DFT results

H-terminated Si(110) (one H per surface Si atom), ordered monolayer of the alkyne C6H10 (Si-H* + R-C≡CH → Si-CH=CHR*, R = butyl); rev-vdW-DF2 (remark: not checked against measurements; a small difference, which magnifies errors); reaction energy per additional molecule as coverage goes from 3.19 to 4.79 nm⁻² (negative if favourable) -2.1 eV
clean NiAl(110), ordered monolayer of the sulfonic acid C6H6O3S (R-SO3H → RSO3* + ½ H2, R = phenyl); r2SCAN+rVV10 on rev-vdW-DF2 geometries (remark: not checked against measurements; a small difference, which magnifies errors); reaction energy per additional molecule as coverage goes from 3.46 to 4.33 nm⁻² (negative if favourable) -1.2 eV
bare rutile TiO2(110), ordered monolayer of the phosphonic acid C18H39O3P (R-PO(OH)2 → RPO3H* + H*, R = octadecyl, H* on a surface anion); BEEF-vdW on rev-vdW-DF2 geometries (remark: not checked against measurements; sensitive to the slab's thickness; a small difference, which magnifies errors; at one density or more, protons moved, so the layer isn't quite the equation's product); reaction energy per additional molecule as coverage goes from 2.61 to 3.49 nm⁻² (negative if favourable) -2.3 eV
clean Ru(0001), ordered monolayer of the amine C10H6F17N (R-NH2 → RNH2*, R = 1H,1H,2H,2H-perfluorodecyl); BEEF-vdW on rev-vdW-DF2 geometries (remark: not checked against measurements; a small difference, which magnifies errors); reaction energy per additional molecule as coverage goes from 2.27 to 2.65 nm⁻² (negative if favourable) -2.3 eV; reaction energy per additional molecule as coverage goes from 2.65 to 3.17 nm⁻² (negative if favourable) -1.4 eV